Computed values

Formula	System	Theory	Remark	Result
CH2CO* → CH2* + CO* on Rh(100)	-	rev-vdW-DF2	this method missed its lab check	forward barrier Ea,fwd, referenced to the adsorbed reactant 0.69 eV; apparent activation energy relative to the gas-phase reactant -1.58 eV
reaction Mo((CH3)3CN)2Cl2* → Mo((CH3)3CN)Cl2* + (CH3)3CN* on Mo(110) precovered with 3.4 C2H5 per nm²	slab cell with a surface area of 1.75 nm²	r2SCAN+rVV10//rev-vdW-DF2	the same calculation in rev-vdW-DF2 missed its lab check on clean surfaces' barriers; it may split as it lands	forward barrier Ea,fwd, referenced to the adsorbed reactant 0.65 eV
HCHO* → CH2* + O* on Ru(0001) with 3.1 nm⁻² of preadsorbed N,N'-dimethylacetamidinate	1.59 nm² cell, Me-amd: N,N'-dimethylacetamidinate	RPBE//rev-vdW-DF2	-	forward barrier Ea,fwd, referenced to the adsorbed reactant 1.09 eV; reverse Ea relative to isolated adsorbed products 2.15 eV